Simulation summary

Formula, Symmetry, Case, Theory, Remark, Result
isolated neutral Sb–Ba atom pair, -, "lowest electronic state found, relative to the separated-atom limit", scalar-relativistic CCSD(T), not checked against measurements, interatomic potential energy U(r) at r = 1 Å 331.4 eV; interatomic potential energy U(r) at r = 1.1 Å 222.1 eV; interatomic potential energy U(r) at r = 1.2 Å 152.7 eV; interatomic potential energy U(r) at r = 1.3 Å 107.0 eV; interatomic potential energy U(r) at r = 1.4 Å 75.69 eV; interatomic potential energy U(r) at r = 1.5 Å 53.51 eV
CLuRh3, "Pm-3m, No. 221", r2SCAN-relaxed structure, r2SCAN + Boltzmann transport with a constant mean free path, "this method missed its lab check; the mean Hall coefficient's sign depends on the scattering that is assumed; the bands' parts of the mean Hall coefficient nearly cancel, so unequal scattering could change even its sign", "ordinary R_H at 295 K (low-field limit, negative if electron-like) -15.5 ×10⁻¹⁰ m³/C"
greenockite (cadmium sulphide), -, C_Cd, DD-RSH-CAM, -, double donor level (2+/+) above E_v 1.38 eV; double donor level (2+/+) below E_c 1.43 eV; donor level (+/0) above E_v 2.66 eV; donor level (+/0) below E_c 0.15 eV
layered Ruddlesden-Popper perovskite Sr4Zr3O10, -, "stress-free, space group P21/c, the ideal Ruddlesden-Popper cell's axes a ≤ b, single domain at 0 K and fixed strain", DFT-PBEsol, the Ruddlesden-Popper cell can't hold tilts that may lower it, lowest eigenvalue of ε(0) 22.2; intermediate principal component of the diagonalized static dielectric tensor 31.2; largest principal static dielectric constant 37.2
tantalum metal, "Im-3m, No. 229", "suspended (110)-oriented film, 2.34 nm in thickness,, 10 ML thick", DFT-r2SCAN, not checked against measurements, excess energy with respect to bulk at 0 K 0.246 eV/atom; (E − E_bulk)/A at 0 K (A the nominal surface area) 2.55 J/m2
monoclinic hafnia, "P21/c, No. 14", "Mn diffusing interstitially, path: the lowest for long-range travel within one plane, charge +3", DFT-r2SCAN, a rival form or path lies close; the supercell may bias an open shell's anisotropy; not checked against measurements, "minimum eigenvalue of ΔP_ij = P_ij(saddle) − ⟨P_ij(ground state)⟩, averaged over orientations, P being the elastic dipole tensor (positive for expansion) 7.2 eV; intermediate principal value of the saddle-point elastic dipole tensor relative to the orientation-averaged ground state (positive = expansive) 18.9 eV; ΔP_max, largest principal elastic dipole of the transition state after subtracting the orientation-averaged ground-state dipole (positive for dilatation of the crystal) 31.3 eV"
hydroxylated α-Al2O3(0001) surface with 15.3 bridging OH groups per nm², -, "gain peak (mostly the O-H stretch of OH bonded to two Al) in the infrared difference spectrum (after less before, reacting groups only, field normal to the surface, 20 cm-1 line width) of the step O-H* + MoOCl4 → O-MoOCl3* + HCl, A_cell = 1.4 nm²", r2SCAN+rVV10, such values missed their lab check in r2SCAN+rVV10; the product may have lower forms, harm. freq. 3833 cm⁻¹
Ta_Mo in free-standing monolayer 2H-MoS2 under 4% biaxial tensile strain, -, -, r2SCAN+rVV10 + spin-orbit coupling, such values missed their lab check, "acceptor level (0/−) above E_v 0.44 eV; acceptor level (0/−) below E_c 0.43 eV; Fermi-level position of the 0/-1 charge-state transition, with the vacuum level as zero -5.46 eV"
aluminum adatom on the calcium-terminated (311) face of C15-type Al2Ca, -, "unreconstructed surface, lowest-energy termination", DFT-r2SCAN, not checked against measurements; a lower path may exist; this ideal face wouldn't be stable in equilibrium, "Vineyard attempt frequency across [0-11] 190 THz; imaginary frequency at the top of the migration barrier across [0-11], given as a positive number 1.4 THz"
polar orthorhombic (Pca21) ZrO2 with Y on 6.25% of the cation sites and compensating vacancies on 1.56% of the O sites, -, "(001) film at -2% biaxial strain, one quasi-random Zr30Y2O63 cell", r2SCAN+rVV10, -, average Bader charge of Y 2.23 e; average Bader charge of Zr 2.68 e; average Bader charge of O -1.35 e
wz-GaN with a cation-site Sc concentration of 25%, -, "ε = +1% (biaxial), (0001) film, Ga36Sc12N48 SQS supercell, collective wurtzite-to-wurtzite inversion via the layered-hexagonal geometry", HSE06 on r2SCAN+rVV10 geometries, -, theoretical band gap (at the transition state) 3.1 eV
In2O3 with an amorphous structure, -, "O atom (bonded to 4 In at 2.18 to 2.22 Å), quenched structure 1, no defects", HSE06 on r2SCAN geometries, "such values missed their lab check; a learned potential made the glass; the sign means little, as η is near 1", ¹⁷O C_Q -1.77 MHz
gaseous WF2Cl3, -, name: trichlorodifluorotungsten, ωB97M-V//ωB97X-D3(BJ), -, tungsten 5d content of the orbital containing the added electron in the relaxed negative ion 68 %; chlorine 3p content of the orbital containing the added electron in the relaxed negative ion 18 %; fluorine 2p content of the orbital containing the added electron in the relaxed negative ion 10 %; fraction of the relaxed anion's excess-electron orbital outside the occupied free-atom shells 4 %; √⟨r²⟩ of the excess-electron orbital at the anion's equilibrium structure 1.6 Å
clean TiN(100), -, "reaction Mo(PhEt)2 → Mo(PhEt)* + PhEt* (Mo(PhEt)2 = bis(ethylbenzene)molybdenum) at a full inhibitor layer of ethanol (bound by EtOH → C2H5O* + ½ H2; 6.7 per nm²), at a gas pressure of 10 Pa, in a 1.78 nm² simulation cell", transition-state theory on rev-vdW-DF2//r2SCAN+rVV10, "not checked against measurements; a structure isn't fully relaxed; a surface atom is drawn up, over an unknown barrier; from a constrained structure, not a true saddle; its electronic state is in doubt; the final products' energy is unknown; with estimated vibrations", "log10 of net reaction events per site per second at 150 °C, disregarding competing reactions -96.7; log10 of net reaction events per site per second at 250 °C, disregarding competing reactions -78.6; log10 of net reaction events per site per second at 350 °C, disregarding competing reactions -66.2"
ZrO2, P42/nmc, As on Zr's site, DD-RSH-CAM, -, "d_NN(As–O) at q = +1 1.70 Å; distance of the As atom from the lattice site, charge +1 0.00 Å; d_NN(As–O) at q = -1 1.78 Å; distance of the As atom from the lattice site, charge -1 0.55 Å"
gaseous Ta(NEtMe)3, -, name: tris(ethylmethylamido)tantalum, binary-encounter-Bethe (BEB) theory on Hartree-Fock orbitals with an ωB97M-V threshold, not checked against measurements; Hartree-Fock's electronic state may differ from DFT's, total EI cross section (50 eV) 35.6 Å²; total EI cross section (70 eV) 37.4 Å²; total EI cross section (100 eV) 36.2 Å²; total EI cross section (200 eV) 28.5 Å²; total EI cross section (500 eV) 16.7 Å²; total EI cross section (1000 eV) 10.1 Å²
Hf0.5Zr0.5O2/SiO2/Si(001), -, "Si atom (bonded to 1 H at 1.48 Å, 1 O at 1.66 Å and 2 Si at 2.31 to 2.33 Å; 0.6 Å into the Si from the Si/SiO2 interface at the channel's upper face) in a stack", r2SCAN ΔSCF on HSE06 geometries, atoms' shifts narrowly missed their lab check; one small model of the interface; the frozen core made Si's shifts 12% too large in test molecules, silicon 2p binding energy minus its average over the interior of the Si layer 1.00 eV
reaction Ru(acac)2(CO)2* → Ru(acac)2(CO)* + CO* on Ru/Si-terminated CsCl-type RuSi(110), -, acac: acetylacetonate, harmonic transition-state theory on RPBE//rev-vdW-DF2, "the reactant is unbound in this method, so this means little", log10 of the forward rate constant in s⁻¹ at 200 °C 6.2; log10 of the forward rate constant in s⁻¹ at 300 °C 7.3; log10 of the forward rate constant in s⁻¹ at 400 °C 8.1
hydrolysis of the Si–Sn bond in the SiGeSn cluster model SiH2(OH)-SnH3 by H2O in aqueous solution, -, "+3 explicit H2O, pure H2O, direct, no adduct", ωB97M-V/SMD//B3LYP-D4, this method missed its lab check, "relative electronic energy of the pre-reactive complex (separated reactants set to zero) -32.0 kJ/mol; electronic energy of the first transition state relative to the separated reactants (Si-O forms, Si-Sn breaks and H transfer) 19.7 kJ/mol; ΔE_elec(separated reactants → IM, bond cleaved, new group on the centre) -24.0 kJ/mol; electronic energy change from the isolated reactants to transition state 2 (hydrogen transfer) -3.1 kJ/mol; electronic energy ΔE of the product complex referenced to the free reactants -106.5 kJ/mol"
clean (110) face of GaSb, -, "reaction As (adatom) + Sb (top layer) → As (top layer) + Sb (adatom) (an adatom's exchange into the top layer), lateral cell area of 1.58 nm²", HSE06-D3(BJ)//r2SCAN+rVV10, not checked against measurements, reaction energy (ΔE_rxn) -0.08 eV
zinc blende silicon carbide, -, "S_C, global-minimum configuration found for each charge state", DD-r2SCAN, not checked against measurements, "elastic dipole P at charge +2, Fermi level at the valence band maximum, with P_ij = P δ_ij (positive for expansion of the host) 13.9 eV"
wurtzite AlN with Ca on 16.7% of the cation sites and Hf on 16.7% of the cation sites, -, "(0001) film at 0% biaxial strain, one quasi-random Al32Ca8Hf8N48 cell, single domain", r2SCAN+rVV10, this method missed its lab check, "effective piezoelectric coefficient d33,f of a clamped film along the film normal 7.77 pm/V"
Co6 cluster on Co(0001), -, not reacted with the substrate, r2SCAN+rVV10, "this method missed its lab check; a larger cell may hold a lower, longer shape", energy of the heaped or upright form less the flat-lying form 1.08 eV
clean Al(111) surface, -, "etch step CCl4(g) → CCl3 (near the surface, with no covalent bond to it) + Cl (on 1 Al) (CCl4 breaking its C-Cl bond), A = 1.10 nm² per surface cell", r2SCAN+rVV10, not checked against measurements, adsorption energy of the unreacted molecule (negative = exothermic) -0.37 eV
the gas-phase dissociative ionization e⁻ + WMe5 → WMe4 + CH3⁺ + 2 e⁻, -, -, r2SCAN-D4//ωB97X-D3(BJ), not checked against measurements, thermochemical reaction threshold ΔE(0 K) 11.72 eV
clean Mo(110) surface, -, "reaction Et2S → C2H5S* + C2H5* (Et2S = diethyl sulfide), slab cell with a surface area of 1.12 nm²", r2SCAN+rVV10, this method missed its lab check on barriers, activation energy E_a referenced to the adsorbed state 0.75 eV; TS energy relative to separated reactants -1.60 eV
aqueous half-reaction [Cu(C3H3NS)(H2O)5]²⁺ + e⁻ ⇌ [Cu(C3H3NS)(H2O)3]⁺ + 2 H2O, -, "ligand, in any protonation state: thiazole", LC-ωPBE-D3(BJ)/SMD//B3LYP-D4 with no outer waters and a literature proton hydration energy, the same calculation in ωB97M-V/SMD missed its lab check; the method's mean absolute error on like measurements is 0.44 V, standard potential E° vs. SHE 0.80 V
"V_O filled by two H in amorphous In-Ga-Zn-O, In:Ga:Zn = 4:2:3", -, site average, DD-PBE0, a learned potential made the glass; not checked against measurements; in r2SCAN it would probably ionise first at some sites; a larger cell would probably lower r2SCAN's barrier at some sites, lowest single-step barrier from two metal-bound H atoms to one metal-bound H and a hydroxyl in charge state 0 1.01 eV
isolated neutral As–Lu atom pair, -, "μ < 0 if Lu is δ−, lowest-energy electronic solution found", scalar-relativistic r2SCAN, -, permanent dipole moment (PDM) at R = 1.4 Å -0.26 D; permanent dipole moment (PDM) at R = 1.5 Å -0.03 D; permanent dipole moment (PDM) at R = 1.6 Å 0.95 D; permanent dipole moment (PDM) at R = 1.8 Å 2.87 D; permanent dipole moment (PDM) at R = 2 Å 4.64 D; permanent dipole moment (PDM) at R = 2.2 Å 5.80 D
α-quartz SiO2(0001) with a geminal silanol density of 9.7 nm⁻², -, "N atom (in C12H33N4Zr; bonded to H, 2 C and Zr; donating an H bond to O) of reacted Zr(NEtMe)4 (turned into C12H33N4Zr (with H from the slab, on O)), adsorbate coverage of 0.70 per nm²", r2SCAN ΔSCF on r2SCAN+rVV10 geometries, not checked against measurements; other products may be lower, N 1s core-level shift with respect to N bound to 2 C and Zr in gaseous Zr(NEtMe)4 2.64 eV; initial-state part of the N 1s shift (relative to N bonded to 2 C and Zr in gaseous Zr(NEtMe)4) 2.63 eV; final-state (screening) part of the N 1s shift (relative to N bonded to 2 C and Zr in gaseous Zr(NEtMe)4) 0.01 eV
InGaZnO4 with an amorphous structure, -, "O atom (bonded to 1 In, 1 Ga and 2 Zn; to 1 In, 1 Ga and 1 Zn without the defect; 3.92 Å from the defect) at interstitial H (charge +1; as a hydroxyl; nearest metals Zn at 2.2 Å, In at 2.6 Å, Ga at 2.7 Å, In at 2.8 Å and Ga at 2.9 Å)", HSE06 on r2SCAN geometries, such values missed their lab check; a learned potential made the glass, ¹⁷O C_Q 3.00 MHz
Cu2O(100) with 5.6 bridging OH/nm² (model of native copper oxide), -, "reaction O-H* + MoF6 → O-MoF5* + HF, at a gas pressure of 10 Pa, in a 1.43 nm² simulation cell", transition-state theory on HSE06-D3(BJ)//r2SCAN+rVV10, not checked against measurements; a structure isn't fully relaxed; its electronic state is in doubt, E_A (Arrhenius) for volatile product desorption at 250 °C 0.51 eV; log10 of the desorption rate constant of the gaseous product in s⁻¹ at 250 °C 10.0